Computed values

Calculations on SrFe2OS2 [Pmmn] with r²SCAN yield a volume per atom of 18.7 A^3/atom.